DFT results

hydroxylated α-cristobalite SiO2(101) (single silanols, 4.9 OH/nm²), C atom (in C8H8O2Ru; bonded to H, 2 C and Ru; one of 4 alike) of the adsorbed product of the step Ru(chd)(CO)3 → Ru(chd)(CO)2* + CO (chd = 1,3-cyclohexadiene), adsorption density 0.61 nm⁻²
functional: HSE06 ΔSCF on r²SCAN+rVV10 geometries
remark: not checked against measurements; the product may have lower forms
core-level C 1s binding-energy shift (relative to C bonded to H, 2 C and Ru in gaseous Ru(chd)(CO)3, 1.43, 1.51 and 2.22 Å from its heavy neighbours): -0.34 eV